Compound & Space group & Theory & Result \\
\hline
Y$_3$AsTe$_2$ & No. 71 & r²SCAN+rVV10 & number of electrons in occupied 4d states per Y atom 2.1; number of electrons in occupied 4s states per As atom 1.5; As 4s-band center vs. E$_F$ (occupied states) -11.52 eV; number of electrons in occupied 4p states per As atom 3.9; As 4p-band center vs. E$_F$ (occupied states) -3.43 eV; number of electrons in occupied 5s states per Te atom 1.6 \\
Pr$_5$CeN$_6$ & No. 12 & r2SCAN & atomic volume 17 Å^3/atom \\
Cs2RbTlO3 & C2/m & r²SCAN + spin-orbit coupling & spin splitting ΔE$_{VB}$ 0.00 meV; valence-band linear Rashba/Dresselhaus spin-splitting coefficient 0.00 eV Å; conduction-band spin splitting 0.00 meV; spin-splitting coefficient α$_{CB}$ 0.00 eV Å \\
MgCo2Al9 & P6/mmm & r2SCAN & R at λ = 450 nm 62 %; R at λ = 550 nm 61 %; R at λ = 633 nm 53 %; R at λ = 650 nm 52 % \\
BaLi$_2$Si & No. 59 & r2SCAN & interband part of Im ε(ω) at a photon energy of 3 eV 12; interband part of Im ε(ω) at a photon energy of 5 eV 4.2 \\
HgH$_2$F$_5$ & No. 1 & r²SCAN+rVV10 & electron effective mass m$_e$* at 4° to [01−1] 16 m_0 \\
VNb$_2$B$_2$ & No. 127 & r2SCAN & lightness in the CIE L*a*b* color space 78; CIELAB a* (+ red, − green) 2; color parameter b* 4; chroma in the CIE L*a*b* colour space 4 \\
Zr$_2$CrSe$_4$ & No. 12 & r2SCAN & Drude plasma frequency 2.30 eV; v$_F$,rms 3.60 ×10⁵ m/s; resistivity–mean free path product (ρλ) 36.6 ×10⁻¹⁶ Ω m²; smallest principal plasma frequency 1.33 eV; ω$_p$,max 2.78 eV; electrical resistivity times electron mean free path (ρ·λ) for transport along the best axis 27.6 ×10⁻¹⁶ Ω m² \\
ZnNiLa$_2$ & No. 11 & r2SCAN & average net Bader charge per La atom 1.07 e; average net Bader charge per Ni atom -1.24 e; average net Bader charge per Zn atom -0.91 e \\
NiTmGe$_2$ & No. 63 & r2SCAN & average Bader volume of Tm 15.6 Å3; average Bader volume of Ni 14.2 Å3; average Bader volume of Ge 19.2 Å3 \\
NaRb$_2$GeAs$_2$ & No. 72 & r²SCAN+rVV10 & enthalpy of formation -0.5 eV/atom \\
C12H16F6O6 & P21212 & r²SCAN + spin-orbit coupling & r2SCAN+SOC band gap 5.77 eV \\
Mg$_2$PuCe$_6$ & No. 12 & r2SCAN & average Bader volume of Ce 29.5 Å3; average Bader volume of Pu 21.4 Å3; average Bader volume of Mg 26.5 Å3 \\
Co$_3$Cu$_3$S$_8$ & No. 166 & r2SCAN & Drude plasma frequency 2.42 eV; v$_F$,rms 2.59 ×10⁵ m/s; resistivity–mean free path product (ρλ) 22.2 ×10⁻¹⁶ Ω m²; smallest principal plasma frequency 2.32 eV; ω$_p$,max 2.61 eV; electrical resistivity times electron mean free path (ρ·λ) for transport along the best axis 19.8 ×10⁻¹⁶ Ω m² \\
GdKP$_2$O$_7$ & No. 5 & r2SCAN & calculated bandgap 4.8 eV \\
TlPb2PuBr8 & P2/m & r²SCAN+rVV10 & E_above_hull 72 meV/atom; cohesive energy 3.28 eV/atom; mass density 5.66 g cm⁻³; formation energy E$_f$ calculated with spin–orbit coupling (SOC) -1.204 eV/atom \\
AgSc$_2$Y & No. 62 & r2SCAN & average Bader volume of Y 20.7 Å3; average Bader volume of Sc 20.8 Å3; average Bader volume of Ag 36.2 Å3 \\
Re$_2$AcO$_8$Br & No. 12 & r2SCAN & number of electrons in occupied 6d states per Ac atom 1.0; VBM-referenced center of mass of the occupied Ac 6d partial DOS -3.29 eV; number of electrons in occupied 5f states per Ac atom 0.4; VBM-referenced center of mass of the occupied Ac 5f partial DOS -2.59 eV; number of electrons in occupied 5d states per Re atom 3.8; VBM-referenced center of mass of the occupied Re 5d partial DOS -5.22 eV \\
Y2Cr2Co15 & R-3m & r2SCAN & net magnetic moment μ 1.2 Bohr magnetons per atom \\
VRuP & Pnma & r2SCAN & enthalpy of formation -0.8 eV/atom \\
K2FeP2S6 & P21/c & r2SCAN & electric field gradient V$_{zz}$ at K -1.04 ×10²¹ V/m²; asymmetry parameter η of the K EFG tensor 0.42; magnitude of C$_Q$(K) 1.51 MHz; highest pure quadrupole resonance frequency of potassium 0.776 MHz; electric field gradient V$_{zz}$ at Fe 15.2 ×10²¹ V/m²; asymmetry parameter η of the Fe EFG tensor 0.66 \\
SnTa$_4$ & No. 12 & r2SCAN & Ta 5d PDOS at E$_F$ (states/eV/Ta atom) 0.90; Sn 5s PDOS at E$_F$ (states/eV/Sn atom) 0.057; Sn 5p PDOS at E$_F$ (states/eV/Sn atom) 0.13 \\
NiLaGeSi & No. 63 & r2SCAN & resistivity × MFP, worst axis 23.4 ×10⁻¹⁶ Ω m² \\
AgTlF$_4$ & No. 65 & r²SCAN + spin-orbit coupling & spin splitting ΔE$_{VB}$ 0.00 meV; valence-band linear Rashba/Dresselhaus spin-splitting coefficient 0.00 eV Å; conduction-band spin splitting 0.00 meV; spin-splitting coefficient α$_{CB}$ 0.00 eV Å \\